Calculations on monoclinic TiRb2F8 in #12 with r²SCAN yield an electron DOS effective mass of 24 m_0, an electron effective density of states (Nc) at 300 K of 2.9e+21 per cm³, an energy of the next conduction band above the lowest one of 2.08 eV, a hole effective mass m_h* of 11 m_0, a hole DOS mass m_dh of 11 m_0 and an effective density of states in the valence band at 300 K of 8.9e+20 per cm³.